HSE06 on r2SCAN geometries run on a-In–Ga–Zn–O with cation ratio In:Ga:Zn = 3:2:1, O atom (bonded to 1 In and 2 Ga; 3.23 Å from the defect) at an O vacancy with one H 2.8 Å away (charge -1; as H on metal; the missing O was bonded to 4 In; the metals nearest to the vacant site are In at 1.7 Å, In at 2.0 Å, In at 2.2 Å, In at 2.4 Å and Ga at 3.4 Å) (remark: such values missed their lab check; a learned potential made the glass; it may ionize in a larger cell; metals trap two of the electrons, and in HSE06 such forms are almost never as stable as charge +1) finished: ¹⁷O QCC (C_Q) = 4.20 MHz
harmonic transition-state theory on r2SCAN+rVV10//rev-vdW-DF2 run on the reaction CH3CH(CH3)OH* → CH3CH(CH3)O* + H* on Mo(110) precovered with 5.3 I per nm², 1.12 nm² cell (remark: the same calculation in rev-vdW-DF2 missed its lab check on clean surfaces' barriers; any barrier to entering the layer is left out; may be too fast, as any rise to the separated fragments isn't counted) finished: decadic logarithm of the reactive sticking coefficient at 300 °C in the absence of blocking by the layer = -0.3